Computed values

Compound & Case & Theory & Remark & Result \\
\hline
amorphous oxide of Ga and Zn in the atomic ratio 2:1 & Ga atom (neighbours O at 1.83, 1.87 and 1.91 Å; H at 1.65 Å; nearest metal Zn at 2.89 Å; 1.65 Å from the defect) at an O vacancy holding one H (charge -1; as H on metal; the missing O was bonded to 2 Ga and 1 Zn; nearest metals Ga at 1.4 Å, Zn at 1.8 Å, Ga at 2.2 Å, Ga at 3.1 Å and Ga at 3.2 Å) & HSE06 on r2SCAN geometries & such values missed their lab check; a learned potential made the glass; metals trap two of the electrons & C_Q(⁷¹Ga) 26.6 MHz; asymmetry parameter η of the electric field gradient tensor 0.59 \\
amorphous Ga-Zn oxide (Ga:Zn = 5:1) & Ga atom (bonded to 4 O; 3.36 Å from the defect) at interstitial H (charge -1; as a hydroxyl; nearest metals Ga at 2.2 Å, Zn at 2.5 Å, Ga at 2.5 Å, Ga at 2.7 Å and Ga at 3.1 Å) & r²SCAN & such values missed their lab check; a learned potential made the glass; metals trap two of the electrons; includes a lasting rearrangement of the glass & C_Q(⁷¹Ga) 8.7 MHz; asymmetry parameter η of the electric field gradient tensor 0.18 \\
amorphous form of Ga$_{2}$O$_{3}$ & Ga atom (bonded to 4 O; 3.61 Å from the defect) at an O vacancy (charge 0; the missing O was bonded to 3 Ga; nearest metals Ga at 1.4 Å, Ga at 1.6 Å, Ga at 2.3 Å, Ga at 3.1 Å and Ga at 3.6 Å) & LAK on r2SCAN geometries & such values missed their lab check; a learned potential made the glass & C_Q(⁷¹Ga) 17.9 MHz \\
amorphous oxide of In and Ga in the atomic ratio 1:5 & Ga atom (bonded to 4 O; 2.23 Å from the defect) at interstitial H (charge -1; as H on metal; nearest metals Ga at 1.5 Å, Ga at 2.2 Å, Ga at 2.6 Å, Ga at 3.2 Å and Ga at 3.3 Å) & r²SCAN & such values missed their lab check; a learned potential made the glass; usually not the lowest form at this charge & C_Q(⁷¹Ga) -16.9 MHz; asymmetry parameter η of the electric field gradient tensor 0.63 \\